Calculated properties

Hf3Sn5C4S2O2 (Pm, No. 6) was studied in SCAN+rVV10 (remark: doubtful: it includes the strain energy of another functional's geometry), where its formation energy equals -0.47 eV per atom.

ScZr3Cu4 (I4/mmm, No. 139) (I4/mmm chemical order, 50% hetero-pairs) was studied in r²SCAN, where its ρ equals 6.922 g/cm3, its mean distance to the closest neighbouring atom equals 2.799 Å, its unit cell dimension a equals 4.596 Å and its lattice parameter c equals 26.02 Å.